CdCoFeF6 [P42nm]
functional: r²SCAN+U
E_VBM − E_VBM(opposite spin): 1.29 eV
opposite-spin CBM relative to the overall CBM: 0.07 eV

Zn₂NiTeO₆ [C2/c]
functional: r²SCAN+U
E_VBM − E_VBM(opposite spin): 0.50 eV
opposite-spin CBM relative to the overall CBM: 0.08 eV

TiVF₆ [R3̄]
functional: r²SCAN+U
E_VBM − E_VBM(opposite spin): 4.87 eV
opposite-spin CBM relative to the overall CBM: 0.45 eV

Na₂Eu(CO₃)F₃ [Pbca]
functional: r2SCAN
E_VBM − E_VBM(opposite spin): 0.19 eV
opposite-spin CBM relative to the overall CBM: 3.87 eV

Tl₃Pu₂TiS₆ [C2/m]
functional: r2SCAN
E_VBM − E_VBM(opposite spin): 1.02 eV
opposite-spin CBM relative to the overall CBM: 0.47 eV

Rb4VS4 [P42/nmc]
functional: r²SCAN+rVV10
E_VBM − E_VBM(opposite spin): 1.56 eV
opposite-spin CBM relative to the overall CBM: 0.74 eV

V₄O₉ [C2/m]
functional: r²SCAN+U
E_VBM − E_VBM(opposite spin): 1.85 eV
opposite-spin CBM relative to the overall CBM: 0.02 eV

Tl₂VI₄Br₂ [C2/m]
functional: r²SCAN+U+rVV10
E_VBM − E_VBM(opposite spin): 0.04 eV
opposite-spin CBM relative to the overall CBM: 1.22 eV

SrGa₂PaI₈ [P2/m]
functional: r²SCAN+rVV10
E_VBM − E_VBM(opposite spin): 0.35 eV
opposite-spin CBM relative to the overall CBM: 0.53 eV

Cs2LiCeBr6 [Fm-3m]
functional: r²SCAN+U
E_VBM − E_VBM(opposite spin): 1.33 eV
opposite-spin CBM relative to the overall CBM: 0.89 eV

Rb₃WF₆ [P4/mnc]
functional: r²SCAN+U
E_VBM − E_VBM(opposite spin): 3.95 eV
opposite-spin CBM relative to the overall CBM: 0.27 eV

CaCe(CO3)2F [C2/c]
functional: r²SCAN+U
E_VBM − E_VBM(opposite spin): 2.09 eV
opposite-spin CBM relative to the overall CBM: 0.85 eV

CaSnVF6 [P-31c]
functional: r²SCAN+U
E_VBM − E_VBM(opposite spin): 2.37 eV
opposite-spin CBM relative to the overall CBM: 0.10 eV

lukechangite-(Ce) (Na₃Ce₂(CO₃)₄F)
functional: r²SCAN+U
E_VBM − E_VBM(opposite spin): 1.57 eV
opposite-spin CBM relative to the overall CBM: 0.89 eV

Mg₆VO₈ [Fm3̄m]
functional: r²SCAN+U
E_VBM − E_VBM(opposite spin): 1.80 eV
opposite-spin CBM relative to the overall CBM: 0.70 eV

BaFeF₆ [I4/mmm]
functional: r²SCAN+U
E_VBM − E_VBM(opposite spin): 1.11 eV
opposite-spin CBM relative to the overall CBM: 2.01 eV

C₁₄H₁₈CoN₁₂O₈ [P1̄]
functional: r²SCAN+rVV10
E_VBM − E_VBM(opposite spin): 0.37 eV
opposite-spin CBM relative to the overall CBM: 0.05 eV

TlNpSnSe3 [P21/m]
functional: r²SCAN+rVV10
E_VBM − E_VBM(opposite spin): 0.41 eV
opposite-spin CBM relative to the overall CBM: 0.02 eV

Gd₂ICl₅ [Pm]
functional: r²SCAN+rVV10
E_VBM − E_VBM(opposite spin): 0.02 eV
opposite-spin CBM relative to the overall CBM: 0.62 eV

Ni₅O₄(AsO₄)₂ [C2]
functional: r²SCAN+U
E_VBM − E_VBM(opposite spin): 0.51 eV
opposite-spin CBM relative to the overall CBM: 0.58 eV

RbKPuF₆ [P3̄1c]
functional: r²SCAN+U
E_VBM − E_VBM(opposite spin): 2.15 eV
opposite-spin CBM relative to the overall CBM: 0.99 eV

CrGeSe₃ [R3̄]
functional: r²SCAN+rVV10
E_VBM − E_VBM(opposite spin): 0.10 eV
opposite-spin CBM relative to the overall CBM: 0.13 eV

C₁₄H₂₈CoNa₂O₂₀ [P1̄]
functional: r²SCAN+U+rVV10
E_VBM − E_VBM(opposite spin): 0.04 eV
opposite-spin CBM relative to the overall CBM: 0.02 eV

Rb3PaNp3S8 [R-3m]
functional: r²SCAN+rVV10
E_VBM − E_VBM(opposite spin): 2.59 eV
opposite-spin CBM relative to the overall CBM: 0.47 eV

CuFeF₆ [R3̄]
functional: r²SCAN+U
E_VBM − E_VBM(opposite spin): 0.55 eV
opposite-spin CBM relative to the overall CBM: 2.06 eV

Rb₃GdI₆ [C2]
functional: r²SCAN+rVV10
E_VBM − E_VBM(opposite spin): 0.03 eV
opposite-spin CBM relative to the overall CBM: 0.91 eV

Cs₂Pt₃USe₆ [Fmmm]
functional: r²SCAN+rVV10
E_VBM − E_VBM(opposite spin): 0.39 eV
opposite-spin CBM relative to the overall CBM: 0.62 eV

Ba₃Al₂PuO₈ [P3̄m1]
functional: r²SCAN+U
E_VBM − E_VBM(opposite spin): 0.28 eV
opposite-spin CBM relative to the overall CBM: 1.09 eV

RbNaOsF₆ [P312]
functional: r2SCAN
E_VBM − E_VBM(opposite spin): 0.62 eV
opposite-spin CBM relative to the overall CBM: 2.19 eV

Li₂YPuS₄ [P2/m]
functional: r2SCAN
E_VBM − E_VBM(opposite spin): 1.54 eV
opposite-spin CBM relative to the overall CBM: 0.60 eV

Li₂ZnRhF₈ [Cmmm]
functional: r2SCAN
E_VBM − E_VBM(opposite spin): 0.16 eV
opposite-spin CBM relative to the overall CBM: 2.03 eV

PdU₂S₄ [Fdd2]
functional: r2SCAN
E_VBM − E_VBM(opposite spin): 0.11 eV
opposite-spin CBM relative to the overall CBM: 0.93 eV